First-principles data

r2SCAN+D3(BJ) predicts that TaSn2S4Se2 (space group C2/m, #12) has a DOS within ~0.2 eV of EF of 0.197 states/eV per atom.
HSE06 gives the (110) surface of Fe3PtPd2 (space group Pmmm, #47) (thickness t = 6.5 Å) a DOS within ~0.2 eV of EF of 0.279 states/eV per atom and a maximum local spin moment of 3.498 μB.
LDA gives the (100) surface of SrNi2Si (space group Pmmn, #59) (thickness t = 7.9 Å) (remark: doubtful) a DOS within ~0.2 eV of EF of 0.539 states/eV per atom.
HSE06 gives the (10-10) surface of Zr2NiZn3 (space group P63/mmc, #194) (thickness t = 8.8 Å) a DOS within ~0.2 eV of EF of 0.505 states/eV per atom, a spin polarization around the Fermi energy of 0.09 % and a maximum local spin moment of 0.842 μB.
r2SCAN predicts that Ag9Cu (space group P4/mmm, #123) has a DOS within ~0.2 eV of EF of 0.265 states/eV per atom.
WC predicts that TiWB2 (space group Amm2, #38) has a DOS within ~0.2 eV of EF of 0.206 states/eV per atom and an average electron speed at the Fermi level of 4.806 10⁵ m/s.
r2SCAN predicts that a film with its surfaces parallel to the (100) planes of CaZn2GaSi (film thickness ~8 Å, plane indexed on the ordered lattice, Sr replacing the outermost Ca atoms) (remark: doubtful) has a DOS within ~0.2 eV of EF of 0.257 states/eV per atom.
r2SCAN predicts that the (110) surface of V4Cr5 (space group I4/mmm, #139) (thickness t = 6.1 Å) has a DOS within ~0.2 eV of EF of 1.170 states/eV per atom.
r2SCAN gives the (010) surface of Sc6SiSe3S2 (space group C2/m, #12) (thickness t = 16.8 Å) a DOS within ~0.2 eV of EF of 0.520 states/eV per atom.
PBEsol predicts that the (110) surface of TiFeCoSn (space group F-43m, #216) (thickness t = 4.2 Å) has a DOS within ~0.2 eV of EF of 0.947 states/eV per atom, a spin polarization around the Fermi energy of -34.78 % and a maximum local spin moment of 0.375 μB.
PBEsol predicts that VHfNbC3 (space group P3m1, #156) has a DOS within ~0.2 eV of EF of 0.303 states/eV per atom, a G_Hill of 210.9 GPa, an isotropic Young's modulus in the Voigt–Reuss–Hill (VRH) scheme of 510.1 GPa, a single-crystal elastic constant C11 of 559.2 GPa, a single-crystal elastic constant C12 of 151.1 GPa and a single-crystal elastic constant C13 of 165.9 GPa.
HSE12s predicts that the (11-20) surface of Mo2CoNiSi2 (space group R3m) (7.7 Å film) has a DOS within ~0.2 eV of EF of 0.613 states/eV per atom.
r2SCAN+rVV10 gives the (101) surface of IrCoGe4 (space group P4/mmm) (10.0 Å film) a DOS within ~0.2 eV of EF of 0.620 states/eV per atom.
r2SCAN gives In3Al2N4As (space group R3m) a DOS within ~0.2 eV of EF of 0.054 states/eV per atom.
r2SCAN gives the (110) surface of D03 Ta3W (thickness t = 4.6 Å) a DOS within ~0.2 eV of EF of 1.323 states/eV per atom.
PBEsol predicts that the (100) surface of Fe3Pt2Ni (space group C2/m, #12) (thickness t = 19.2 Å) has a DOS within ~0.2 eV of EF of 0.764 states/eV per atom, a spin polarization around the Fermi energy of -52.37 % and a maximum local spin moment of 2.889 μB.
HSE12s predicts that the (010) surface of Hf4NbC2N3 (space group Cm, #8) (thickness t = 4.5 Å) has a DOS within ~0.2 eV of EF of 0.290 states/eV per atom.
optB88-vdW predicts that Pd2AuSn4 (space group R-3m, #166) has a DOS within ~0.2 eV of EF of 0.348 states/eV per atom.
r2SCAN predicts that ScGeTe3 (space group P21/m, #11) has a DOS within ~0.2 eV of EF of 0.380 states/eV per atom.
r2SCAN gives the (110) surface of YScIrNi (space group F-43m, #216) (thickness t = 4.6 Å) a DOS within ~0.2 eV of EF of 0.713 states/eV per atom.
HSE06 gives the (001) surface of Ag2ClF2 (space group Fddd, #70) (thickness t = 4.7 Å) a DOS within ~0.2 eV of EF of 0.317 states/eV per atom.
r2SCAN gives Ba2N2At (space group C2/c, #15) a DOS within ~0.2 eV of EF of 0.450 states/eV per atom.
optB86b-vdW gives the (001) surface of bct tin (space group I4/mmm, #139) (thickness t = 21.9 Å) a DOS within ~0.2 eV of EF of 0.530 states/eV per atom.
r2SCAN+D3(BJ)-ATM predicts that ScZrZn3 (space group Cmcm) has a DOS within ~0.2 eV of EF of 0.737 states/eV per atom.